Simulation summary

* β-PbO2 [P42/mnm], (001) surface, 8.5 Å film: r²SCAN mean distance to the nearest neighbour 2.102 Å, distance between the film's outermost nuclei 7.078 Å, shortest distance between two atoms 2.043 Å
* NbTi2CN2 (110) surface [I4mm], film thickness 6.4 Å: r²SCAN mean distance to the nearest neighbour 2.072 Å, distance between the film's outermost nuclei 4.532 Å, shortest distance between two atoms 2.001 Å
* AlNaSe2 (100) surface [I4/mcm], film thickness 3.8 Å: HSE mean distance to the nearest neighbour 2.585 Å, distance between the film's outermost nuclei 2.270 Å, shortest distance between two atoms 2.420 Å
* Bi4Y5Se (100) surface [I4/m], film thickness 4.8 Å: r²SCAN mean distance to the nearest neighbour 2.981 Å, distance between the film's outermost nuclei 4.613 Å, shortest distance between two atoms 2.908 Å
* SnNiRhLaAs (100) surface [P4/nmm], film thickness 6.4 Å: r²SCAN mean distance to the nearest neighbour 2.560 Å, distance between the film's outermost nuclei 4.802 Å, shortest distance between two atoms 2.302 Å
* Ga3NP2 [Imm2], (010) surface, 5.5 Å film: HSE mean distance to the nearest neighbour 2.106 Å, distance between the film's outermost nuclei 4.093 Å, shortest distance between two atoms 1.970 Å
* Ca2BeN2 [I4/mmm], (100) surface, 5.3 Å film: r²SCAN mean distance to the nearest neighbour 1.833 Å, distance between the film's outermost nuclei 3.825 Å, shortest distance between two atoms 1.538 Å
* CoBa2N2 (001) surface [I4/mmm], film thickness 12.7 Å: GGA-PBEsol mean distance to the nearest neighbour 2.154 Å, distance between the film's outermost nuclei 10.07 Å, shortest distance between two atoms 1.693 Å
* SnPd4Sc2Mg (11-20) surface [R-3m], film thickness 6.8 Å: r²SCAN mean distance to the nearest neighbour 2.715 Å, distance between the film's outermost nuclei 4.858 Å, shortest distance between two atoms 2.655 Å
* Tl2HgSiTe4 [I-42m], (001) surface, 10.5 Å film: GGA-PBEsol mean distance to the nearest neighbour 2.787 Å, distance between the film's outermost nuclei 9.406 Å, shortest distance between two atoms 2.483 Å
* InAgLaMg (110) surface [F-43m], film thickness 7.7 Å: r²SCAN mean distance to the nearest neighbour 3.048 Å, distance between the film's outermost nuclei 5.915 Å, shortest distance between two atoms 2.996 Å
* ordered In0.2Al0.8As0.6Sb0.4 (010) surface [Imm2], film thickness 4.2 Å: HSE mean distance to the nearest neighbour 2.490 Å, distance between the film's outermost nuclei 3.532 Å, shortest distance between two atoms 2.384 Å
* Cu4Co3 (11-20) surface [R3m], film thickness 5.0 Å: r²SCAN mean distance to the nearest neighbour 2.392 Å, distance between the film's outermost nuclei 3.649 Å, shortest distance between two atoms 2.326 Å
* CuMgP (11-20) surface [P63mc], film thickness 11.8 Å: r²SCAN mean distance to the nearest neighbour 2.381 Å, distance between the film's outermost nuclei 11.10 Å, shortest distance between two atoms 2.203 Å
* NiNbTa (010) surface [Fddd], film thickness 4.2 Å: r²SCAN mean distance to the nearest neighbour 2.512 Å, distance between the film's outermost nuclei 2.846 Å, shortest distance between two atoms 2.425 Å
* YAu2In, (110) film, about 7 Å thick, with Ag for the outermost Au: GGA-PBEsol mean distance to the nearest neighbour 2.919 Å, height between the outermost atoms 5.073 Å, distance from a replaced site to the nearest atom of the rest of the film 2.908 Å
* ScBaSi (100) surface [P4/nmm], film thickness 7.2 Å: r²SCAN mean distance to the nearest neighbour 2.951 Å, distance between the film's outermost nuclei 5.778 Å, shortest distance between two atoms 2.701 Å
* ReSrO3 (100) surface [C2/m], film thickness 12.3 Å: r²SCAN mean distance to the nearest neighbour 2.004 Å, distance between the film's outermost nuclei 10.06 Å, shortest distance between two atoms 1.821 Å
* ThCr2Si2-type LaCo2P2 [I4/mmm], (101) surface, 7.1 Å film: GGA-PBEsol mean distance to the nearest neighbour 2.307 Å, distance between the film's outermost nuclei 5.960 Å, shortest distance between two atoms 2.110 Å
* B4PAs2Sb (11-20) surface [R3m], film thickness 3.4 Å: r²SCAN mean distance to the nearest neighbour 1.952 Å, distance between the film's outermost nuclei 2.534 Å, shortest distance between two atoms 1.842 Å
* SnPdS (001) surface [P213], film thickness 9.2 Å: r²SCAN mean distance to the nearest neighbour 2.417 Å, distance between the film's outermost nuclei 7.423 Å, shortest distance between two atoms 2.309 Å
* SrSbS2I (010) surface [P21/m], film thickness 10.5 Å: GGA-PBEsol mean distance to the nearest neighbour 2.692 Å, distance between the film's outermost nuclei 8.460 Å, shortest distance between two atoms 2.400 Å
* La2NTe [P4/nmm], (100) surface, 9.4 Å film: r²SCAN mean distance to the nearest neighbour 2.549 Å, distance between the film's outermost nuclei 7.579 Å, shortest distance between two atoms 2.227 Å
* ZnCu4La5 (101) surface [P4/mmm], film thickness 7.1 Å: r²SCAN mean distance to the nearest neighbour 2.805 Å, distance between the film's outermost nuclei 5.839 Å, shortest distance between two atoms 2.470 Å
* Ba5ZnIn2, (010) film, about 7 Å thick (on the ordered crystal's own axes), with Sr for the outermost Ba: GGA-PBEsol mean distance to the nearest neighbour 3.435 Å, height between the outermost atoms 6.013 Å, distance from a replaced site to the nearest atom of the rest of the film 3.346 Å
* IrMo (101) surface [P4/mmm], film thickness 8.9 Å: r²SCAN mean distance to the nearest neighbour 2.627 Å, distance between the film's outermost nuclei 6.602 Å, shortest distance between two atoms 2.621 Å
* SnIrCa, thin (100)-oriented layer, ~11 Å thick, indexed on the ordered crystal's axes, outermost Ca replaced by Sr: GGA-PBEsol mean distance to the nearest neighbour 2.729 Å, height between the outermost atoms 9.696 Å, distance from a replaced site to the nearest atom of the rest of the film 3.049 Å
* BiHgAs (11-20) surface [P3m1], film thickness 8.2 Å: r²SCAN mean distance to the nearest neighbour 2.768 Å, distance between the film's outermost nuclei 6.767 Å, shortest distance between two atoms 2.593 Å
* Au3Cu [Pmmm], (110) surface, 8.1 Å film: r²SCAN mean distance to the nearest neighbour 2.695 Å, distance between the film's outermost nuclei 6.126 Å, shortest distance between two atoms 2.618 Å
* CuPt2 (0001) surface [P63/mmc], film thickness 19.7 Å: r²SCAN mean distance to the nearest neighbour 2.633 Å, distance between the film's outermost nuclei 17.53 Å, shortest distance between two atoms 2.627 Å
* PuBr3 [Cmcm], 2D form, 2 layers thick: rVV10 mean distance to the nearest neighbour 2.978 Å, height between the outermost atoms 10.95 Å, mean spacing of the layers 6.444 Å
* Co2LaAsN (100) surface [Cmcm], film thickness 3.7 Å: r²SCAN mean distance to the nearest neighbour 1.999 Å, distance between the film's outermost nuclei 2.171 Å, shortest distance between two atoms 1.764 Å